Simulation summary

With r²SCAN+rVV10, we obtain for GeNb<sub>2</sub>O<sub>6</sub> (Cc, no. 9) a magnetic moment per atom of 0.00 μB/atom.